{"formula": "V_As near the In0.5Ga0.5P/GaAs(001) interface, with the In0.5Ga0.5P pseudomorphic", "case": "7.7 Å into the GaAs from interface 1, at a site bonded to 4 Ga", "xc": "HSE", "remark": "one site in one model; a metastable level; the defect moves or rebonds away from this site; not converged with the cell's size; this method missed its lab check", "transition level above valence band of In0.5Ga0.5P (-2/-3) [eV]": 1.07, "transition level below conduction band of In0.5Ga0.5P (-2/-3) [eV]": 0.68}